crystal & space group & functional & net moment [μB per atom] \\
\hline
Li2LaCeF8 & I-4 & r²SCAN+U & 0.1 \\
Gd$_{2}$Ir$_{3}$Al$_{9}$ intermetallic & #63 & DFT-r2SCAN & 0.0 \\
Sr$_{2}$FeScAsO$_{3}$ & #129 & DFT-r2SCAN & 0.0 \\
SnV(PO$_{4}$)$_{2}$ & #11 & r²SCAN+U & 0.0 \\